Calculated properties

## MgZnSSe (space group #186), at 2 GPa
DD-r²SCANH results
calculated band-gap energy: 3.83 eV

## Sc2InGaO6 (space group #164)
MACE-MPA-0+D3(BJ) (machine-learned potential) results
ΔH_f: -2.70 eV per atom

## Ta3NbRh4 (space group #139)
MS1 results
density of states within about 0.2 eV of the Fermi energy: 0.751 states/eV per atom

## InBiO2 (space group #12)
HSE06 hybrid DFT results
calculated band-gap energy: 0.00 eV

## CuAg (space group #187)
BEEF-vdW results
V/N: 15.7 Å³/atom

## GaAl3N2As2 (space group Cmm2)
DFT (PBEsol) results
density of states within about 0.2 eV of the Fermi energy: 0.173 states/eV per atom

## YInGe2O7 (space group C2), -2% biaxial strain in the (001) plane
r2SCAN meta-GGA results
low-frequency dielectric constant: 11.7

## PtCd5 (space group P-6m2)
PET-OMat-S (machine-learned potential) results
V/N: 20.9 Å³/atom

## BaAgCuZn (space group #160)
r2SCAN meta-GGA results
resistivity ρ at 300 K: 24.7 uOhm cm

## CsBa2O6At (space group #148)
DFT (PBEsol) results
calculated band-gap energy: 1.24 eV

## MgPtPd2 (space group #123), +2% biaxial strain in (001), no Poisson relaxation
HSE12s results
lowest optical-branch frequency at the BZ center (negative for an imaginary mode): 109.0 cm⁻¹

## V3N (space group P6322), on the lattice of Fe3N
PET-OMat-S (machine-learned potential) results
remark: without LO-TO splitting
ω_max(Γ): 789 cm⁻¹